Computed values

Calculations on SnC in P63mc (-1.6% uniaxial strain along [11-20]) with HSE06@PBE yield a calculated min. direct gap of 1.556 eV.
With PBEsol, we obtain for LiNbO3-type MgTiO3 in #161 (+0.75% [1-100] uniaxial strain) a calculated min. direct gap of 3.636 eV. Experimentally, unstrained MgTiO3 (R-3) has a band gap of 3.7 eV (298 K).
Calculations on InGaAlAs3 in #156 with r2SCAN yield a calculated min. direct gap of 0.577 eV.
Calculations on Y2Si2O7 in P21/m (+2.25% shear strain between [001] and [010]) with HSE06 yield a calculated min. direct gap of 7.177 eV.